DFT results

Ag8 Al1 (I4/mmm), (100) facet, 12.8 Å thick layer by AM05 (remark: doubtful: it includes the strain energy of another functional's geometry) => surface energy per unit area 1.3 J m⁻²
Ir1 Pt8 (I4/mmm), (110) facet, 5.9 Å thick layer by r²SCAN+SOC => WF 5.6 eV
Au2 Pd2 V1 (I4/mmm), (110) facet, 3.9 Å thick layer by optB88-vdW => DOS within ~0.2 eV of EF 0.981 states/eV per atom
Pt3 Si6 Ti1 (P3m1) by MACE-MPA-0 (machine-learned potential) => second-order elastic constant C44 46.84 GPa, Poisson's ratio (Voigt–Reuss–Hill average) 0.371, longitudinal sound velocity vl (polycrystalline) 4.800 km/s, vt (polycrystal) 2.173 km/s, θD^el 287.9 K
At2 Mn1 (C2/m) by DFT-r2SCAN => maximum site-projected spin moment 4.634 μ_B
Ca2 Cu1 Ga4 Ni3 (P4̄m2), V_Ni (q = 0) center (5-fold site), periodic cell with 30 atoms by DFT-HSE06 => DOS within ~0.4 eV of EF 0.418 states/eV per atom
Co1 Pt1 Zn2 (Fm3̄m), (110) facet, 6.2 Å thick layer by HSE03 => DOS within ~0.2 eV of EF 0.319 states/eV per atom, maximum site-projected spin moment 1.954 μ_B
Co1 Cu1 Ga1 O4 (Imma), Ni_Co center, 1-in-4 replacement by DFT-r2SCAN (remark: not the ground state) => maximum site-projected spin moment 2.756 μ_B
Hf1 Nb2 P1 (Cmcm), Zr_Hf center, 1-in-6 replacement by DFT-r2SCAN => DOS within ~0.4 eV of EF 0.459 states/eV per atom
Pb4 Sn1 Te5 (I4/mmm) by DFT (LDA) (remark: doubtful: it includes the strain energy of another functional's geometry) => formation enthalpy -0.3 eV per atom
Bi1 Nb1 Ti6 (Amm2) by DFT-HSE06 => formation enthalpy 0.0 eV per atom
Ga4 Pd1 Sr2 Zn3 (C222), Sn_Zn center (5-fold site), 1-in-9 replacement by HSE03 => DOS within ~0.4 eV of EF 0.389 states/eV per atom